With r²SCAN, we obtain for La3In5 [Cmcm] a permittivity at 633 nm (ε1) of -1.8 and a permittivity at 633 nm (ε2) of 18. Calculations on RhPt2Ag [R-3m] with r²SCAN yield a permittivity at 633 nm (ε1) of -17 and a permittivity at 633 nm (ε2) of 21. Calculations on La4As2N2Se [No. 12] with r²SCAN+rVV10 yield a permittivity at 633 nm (ε1) of 10 and a permittivity at 633 nm (ε2) of 2.8. Calculations on Al2PtSrGe [No. 107] with r²SCAN yield a permittivity at 633 nm (ε1) of 9.7 and a permittivity at 633 nm (ε2) of 20. With r²SCAN, we obtain for Ta5Hf [No. 65] a permittivity at 633 nm (ε1) of -7.2 and a permittivity at 633 nm (ε2) of 7.0. With r²SCAN, we obtain for Mg4Ir2In5 [P2/m] a permittivity at 633 nm (ε1) of -17 and a permittivity at 633 nm (ε2) of 23. With r²SCAN, we obtain for Fe2RuZnN [P4/mmm] a permittivity at 633 nm (ε1) of 0.58 and a permittivity at 633 nm (ε2) of 21. Calculations on Sc4NiPd2 [R-3m] with r²SCAN yield a permittivity at 633 nm (ε1) of -3.6 and a permittivity at 633 nm (ε2) of 9.8. Calculations on Ba4AsSBr2 [P2/m] with r²SCAN+rVV10 yield a permittivity at 633 nm (ε1) of 4.1 and a permittivity at 633 nm (ε2) of 0.58. With r²SCAN, we obtain for Zn5Ni4Nb [No. 123] a permittivity at 633 nm (ε1) of -6.6 and a permittivity at 633 nm (ε2) of 14. With r²SCAN, we obtain for InSrSi [No. 12] a permittivity at 633 nm (ε1) of -0.21 and a permittivity at 633 nm (ε2) of 12. Calculations on Mg2NbRh2 [Cmmm] with r²SCAN yield a permittivity at 633 nm (ε1) of -6.5 and a permittivity at 633 nm (ε2) of 26. Calculations on LaPdSiN [P4/nmm] with r²SCAN yield a permittivity at 633 nm (ε1) of 2.8 and a permittivity at 633 nm (ε2) of 6.2. Calculations on AlPt6La2B [No. 107] with r²SCAN yield a permittivity at 633 nm (ε1) of -4.7 and a permittivity at 633 nm (ε2) of 22. With r²SCAN, we obtain for YMgAl4 [P-3m1] a permittivity at 633 nm (ε1) of -7.2 and a permittivity at 633 nm (ε2) of 32. With r²SCAN, we obtain for La2Ag2In [Cmmm] a permittivity at 633 nm (ε1) of -4.9 and a permittivity at 633 nm (ε2) of 18. With r²SCAN, we obtain for Al2Ni2Y [No. 139] a permittivity at 633 nm (ε1) of -6.6 and a permittivity at 633 nm (ε2) of 11. With r²SCAN+rVV10, we obtain for YbCeSe3 [No. 63] a permittivity at 633 nm (ε1) of 8.3 and a permittivity at 633 nm (ε2) of 4.9. With r²SCAN, we obtain for Ga3Pd2Rh3 [No. 71] a permittivity at 633 nm (ε1) of -5.1 and a permittivity at 633 nm (ε2) of 21. With r²SCAN, we obtain for Ga4Pd3Ca2 [No. 64] a permittivity at 633 nm (ε1) of -12 and a permittivity at 633 nm (ε2) of 13. With r²SCAN, we obtain for Zn3Ni4Nb2 [No. 164] a permittivity at 633 nm (ε1) of 7.6 and a permittivity at 633 nm (ε2) of 26. Calculations on InPt3Mg2 [No. 164] with r²SCAN yield a permittivity at 633 nm (ε1) of -8.3 and a permittivity at 633 nm (ε2) of 11. With r²SCAN, we obtain for RuCaGe2 [No. 11] a permittivity at 633 nm (ε1) of 2.1 and a permittivity at 633 nm (ε2) of 14. Calculations on Ir5LaSi2 [No. 71] with r²SCAN yield a permittivity at 633 nm (ε1) of -2.2 and a permittivity at 633 nm (ε2) of 21. With r²SCAN+rVV10, we obtain for AgBaS5 [No. 15] a permittivity at 633 nm (ε1) of 4.9 and a permittivity at 633 nm (ε2) of 1.4. With r²SCAN, we obtain for Au3Ca [No. 194] a permittivity at 633 nm (ε1) of -14 and a permittivity at 633 nm (ε2) of 9.8. Calculations on ordered SrSn1.5Ge0.5 [No. 25] with r²SCAN yield a permittivity at 633 nm (ε1) of 2.2 and a permittivity at 633 nm (ε2) of 14. Calculations on InHoTe2 [No. 166] with r²SCAN+rVV10 yield a permittivity at 633 nm (ε1) of 16 and a permittivity at 633 nm (ε2) of 2.4. With r²SCAN, we obtain for Sc4IrZn2Ga [R-3m] a permittivity at 633 nm (ε1) of 1.9 and a permittivity at 633 nm (ε2) of 17. With r²SCAN, we obtain for AgFe2Ti3 [No. 123] a permittivity at 633 nm (ε1) of -2.3 and a permittivity at 633 nm (ε2) of 21. Calculations on La2RhPt [Amm2] with r²SCAN yield a permittivity at 633 nm (ε1) of 5.7 and a permittivity at 633 nm (ε2) of 22. Calculations on GaPd2Sc [No. 194] with r²SCAN yield a permittivity at 633 nm (ε1) of -1.0 and a permittivity at 633 nm (ε2) of 7.8.